DFT results

DFT (PBEsol) predicts that a neutral tin vacancy defect (VSn) (site 1 of 2) in a sheet of tin lead oxide Sn$_3$PbO$_4$ (32-site supercell, all Δμ = 0 relative to the elemental phases) has a formation enthalpy of 3.02 eV. DFT (PBEsol) predicts that the gallium scandium aluminum oxide Ga$_2$ScAlO$_6$ (P1) (remark: doubtful) has a m$_h$* (harmonic average over directions) of 3.292 m₀.